Calculated properties

According to DFT-LDA, WRh2Al (P4/mmm) has an enthalpy of formation of -0.64 eV per atom.